First-principles data

La<sub>3</sub>Re<sub>2</sub>O<sub>10</sub> in C2/m by r2SCAN -> rms displacement along one axis at 0 K (La) 0.035 Å, rms displacement along one axis at 0 K (Re) 0.026 Å, rms displacement along one axis at 0 K (O) 0.057 Å
MgFeP<sub>2</sub>O<sub>7</sub> in P-1 by r2SCAN+U -> volume 11.0 Å³/atom
Co5RhO8 in R-3m, at 600 K by r2SCAN+U -> cubic forces at classical thermal displacements percent of harmonic 20, four phonon percent of heat carrying phonons scattering 7, tunnelling percent of conductivity 2
BaAu2SnSe4 in I222 by r2SCAN+rVV10 and r2SCAN -> elastic constant (C44) 7.1 GPa, elastic constant (C55) 12.8 GPa, elastic constant (C66) 17.9 GPa